| Compound | Symmetry | Method | Result |
|---|---|---|---|
| MoTi4Sr5O15 | Cmmm | r2SCAN+U | bulk modulus K 185 GPa |
| Ba5Ga5Si | P-6m2 | r2SCAN | Re εr at 633 nm wavelength 4.8; imaginary permittivity ε″ at 633 nm 20 |
| GdB6 | Pm-3m | r2SCAN | reflectivity at 450 nm 23 %; reflectivity at 550 nm 18 %; reflectivity at 633 nm 26 %; reflectivity at 650 nm 37 % |
| La2CoAgIn | P4/mmm | r2SCAN | wavelength of the reflectance dip 520 nm; dip reflectance 45 % |